We ran GGA-PBEsol on hexagonal Ca3Ag3AsP2 (space group #174) and found that its K0 is 75 GPa.
We ran HSEsol on the (010) orthorhombic Zn3S2Te surface (space group #44) (t_film = 11.9 Å) and found that its EA is 3.44 eV.